We ran PBEsol on Ba6Sc3AlO12 (space group No. 38) and found that its energy of mixing from Ba3Al2O6 and Ba3Sc2O6 in the I4/mmm structure is -1.143 meV/atom.
We ran HSE06 on Ba3ScAlO6 (space group No. 63) (remark: doubtful: it includes the strain energy of another functional's geometry) and found that its energy of mixing from Ba3Al2O6 and Ba3Sc2O6 in the I4/mmm structure is -14.98 meV/atom.